When cleavage through a sheet of Cu on Ru sites in the (0001) plane of ruthenium (Ru) in #194 (Cu areal density 15.79 nm⁻², i.e. 1 per 2D primitive cell, uncharged cell, interlayer spacing 2.13 Å at the cut) is calculated with r2SCAN (remark: not checked against measurements), the relaxed work of separation (both faces together) is 3.85 J/m².
When cleavage through a sheet of Y on Mo sites in the (100) plane of Mo in Im-3m (2.52 Y per nm² or 1 per 4 primitive cells of the plane, neutral cell, cut between atomic planes 1.58 Å apart) is calculated with r2SCAN (remark: not checked against measurements; r2SCAN probably overstates the clean faces' magnetism), the relaxed work of separation (both faces together) is 5.41 J/m².
When cleavage on the (11-20) plane of hafnium (Hf) in #194 (cleaved between atomic layers spaced 1.60 Å apart) is calculated with RPBE on rescaled r²SCAN geometries (remark: not checked against measurements; may be of another magnetic state), the relaxed work of separation (both faces together, in the 1×1 cell) is 3.45 J/m², the rigid work of separation (both faces together, unrelaxed) is 3.72 J/m² and the peak traction (in rigid separation, estimated at r2SCAN's peak opening) is 17.5 GPa.
When cleavage on the (001) plane of CuAu in #123 (L1_0 phase, Cu/Au terminations, interlayer spacing of 1.79 Å at the cleavage plane) is calculated with r2SCAN (remark: not checked against measurements), the relaxed work of separation (both faces together, in the 1×1 cell) is 2.81 J/m², the rigid work of separation (both faces together, unrelaxed) is 2.86 J/m², the peak traction (in rigid separation) is 19.0 GPa, the opening at the peak traction is 0.6 Å and the rigid work of separation per broken bond is 0.36 eV.
When cleavage through a sheet of Cu on Ir sites in the (111) plane of iridium (Ir) in #225 (3.91 Cu atoms/nm² (1 per 4 primitive surface cells), charge-neutral supercell, cleaved between atomic layers 2.22 Å apart) is calculated with PBEsol on rescaled r²SCAN geometries (remark: not checked against measurements), the relaxed work of separation (both faces together) is 5.18 J/m².
When cleavage on the (110) plane of CdSe in F-43m (cut between atomic planes 2.17 Å apart, with Cd and Se outermost on both sides) is calculated with r2SCAN (remark: not checked against measurements), the relaxed work of separation (both faces together, in the 1×1 cell) is 0.730 J/m², the rigid work of separation (both faces together, unrelaxed) is 1.249 J/m², the peak traction (in rigid separation) is 8.39 GPa, the opening at the peak traction is 0.6 Å and the rigid work of separation per broken bond is 1.04 eV.
We ran RPBE on rescaled r²SCAN geometries on cleavage on the (10-10) plane of Os in P63/mmc (cut between atomic planes 1.58 Å apart) (remark: not checked against measurements; may be of another magnetic state) and found that its relaxed work of separation (both faces together, in the 1×1 cell) is 6.41 J/m², its rigid work of separation (both faces together, unrelaxed) is 6.67 J/m² and its peak traction (in rigid separation, estimated at r2SCAN's peak opening) is 49.8 GPa.
When cleavage on the (0001) plane of WS2 in P63/mmc (2H polytype, cut between atomic planes 3.12 Å apart, with S outermost on both sides) is calculated with optB88-vdW on rescaled r²SCAN+rVV10 geometries (remark: not checked against measurements), the relaxed work of separation (both faces together, in the 1×1 cell) is 0.413 J/m², the rigid work of separation (both faces together, unrelaxed) is 0.413 J/m² and the peak traction (in rigid separation, estimated at r2SCAN+rVV10's peak opening) is 1.87 GPa.
When cleavage on the (0001) plane of silicon carbide (SiC) in #186 (Si/C-terminated surface pair of 6H, formed by parting adjacent atomic layers originally 1.89 Å apart) is calculated with r²SCAN+rVV10 on r²SCAN geometries (remark: not checked against measurements; may depend on the slab's thickness), the relaxed work of separation (both faces together, in the 1×1 cell) is 7.42 J/m² and the rigid work of separation (both faces together, unrelaxed) is 7.94 J/m².
When cleavage on the (110) plane of CuBe in #221 (cleaved between atomic layers 1.89 Å apart, each surface terminated by both Cu and Be) is calculated with PBEsol on rescaled r²SCAN geometries (remark: not checked against measurements), the relaxed work of separation (both faces together, in the 1×1 cell) is 4.04 J/m², the rigid work of separation (both faces together, unrelaxed) is 4.06 J/m² and the peak traction (in rigid separation, estimated at r2SCAN's peak opening) is 28.4 GPa.
We ran RPBE on rescaled r²SCAN geometries on cleavage on the (100) plane of titanium monosilicide (TiSi) in #62 (FeB-type structure, axes b < c < a, with a stepped cut in a cell of 4.99 × 7.26 Å) (remark: not checked against measurements) and found that its relaxed work of separation (both faces together, for the lowest structure found in r2SCAN) is 4.14 J/m².
We ran PBEsol on rescaled r²SCAN geometries on cleavage on the (10-10) plane of Pd2Al3 in P-3m1 (D513 structure, cut between atomic planes 1.22 Å apart, with Al outermost on one side and Pd and Al on the other, reconstructed in a cell of 5.16 × 8.43 Å) (remark: not checked against measurements) and found that its relaxed work of separation (both faces together, for the lowest structure found in r2SCAN) is 3.19 J/m².